{"compound": "R-3c Al6Ge5 (11-20)/R-3m Th3N4 (0001) interface", "method": "r2SCAN+rVV10", "work of separation [J/m^2]": 1.37, "shortest interatomic distance across the interface [Å]": 1.82, "interface dipole Δ [eV]": 0.85}